First-principles data

When Bi₂AlLiCs₂ (Ibam) is calculated with r2SCAN+rVV10, the mean Bader charge on cesium atoms is 0.67 e, the mean Bader charge on lithium atoms is 0.87 e, the mean Bader charge on aluminum atoms is 1.34 e and the mean Bader charge on bismuth atoms is -1.77 e.
We ran r2SCAN+rVV10 shifted to the HSE06 gap on HfTe6Cl6 (Pbcm) and found that its a-axis refractive index at 589 nm is 3.05, its RI at 589 nm (along b) is 2.92 and its refractive index at 589 nm for light polarized along c is 3.39.
We ran GW (G0W0@r2SCAN) on TeO₂ (tellurium(IV) oxide) (C2) and found that its theoretical band gap is 4.78 eV. Measurements on TeO2 (amorphous) find an optical gap of 3.37 eV.
We ran r²SCAN on AlV (Cmmm) and found that its ε_2^inter(3 eV) is 19 and its ε_2^inter(5 eV) is 7.9.
We ran r²SCAN on Mg3TaPd12 (P4/mmm) and found that its principal EFG component V_zz at the Ta site is -1.90 ×10²¹ V/m², its asymmetry parameter of the electric field gradient at Ta is 0.00, its Ta NQCC (absolute value) is 146 MHz and its maximum tantalum nuclear quadrupole resonance (NQR) frequency is 31.2 MHz.
When SnScCuTe₃ (Cmcm) is calculated with HSE06, the theoretical direct gap E_g^dir is 1.16 eV, the bandgap calculated with spin–orbit coupling (SOC) is 0.38 eV and the theoretical min. direct gap (incl. SOC) is 0.98 eV.
We ran r²SCAN on Sn₂Ir₂Ce (P4/nmm) (remark: metallic, and in good metals electrons carry most of the heat) and found that its ratio of bulk modulus to shear modulus is 3.77, its longitudinal wave velocity is 3.95 km s⁻¹, its transverse wave speed c_T is 1.75 km s⁻¹, its Debye velocity is 1.97 km s⁻¹, its Debye temperature (Θ_D) is 211 K and its theoretical minimum κ_L is 0.53 W/m-K.
When Cu3Au8Ga2 (P2/m) is calculated with r²SCAN, the nearest-neighbour Au–Ga distance is 2.59 Å and the nearest-neighbour Cu–Au distance is 2.65 Å.
When HfBiSr₂O₆ (P2₁/c) is calculated with r²SCAN, the μ_0M is 0.025 T and the spin polarization at the Fermi level is 9 %.
We ran r2SCAN+rVV10 on CdCs₂O₂ (C2/m) and found that its ΔE_f is -1.27 eV atom⁻¹.
We ran r²SCAN on the 197Au Mössbauer spectrum of Ca3AuN (Pm-3m) and found that its Au Mössbauer ΔE_Q is 0.00 mm/s.
We ran r²SCAN on RuCaB₄ (Pbam) and found that its colour parameter L* is 71, its redness (a*) is 1, its color parameter b* is 3 and its CIELAB chroma C* is 3.